InSbSeTe2 [P21/m] by DFT (LDA) => enthalpy of formation -0.27 eV per atom
CaSn2CdO4 [Pm] by MACE-MPA-0 (machine-learned potential) => enthalpy of formation -1.69 eV per atom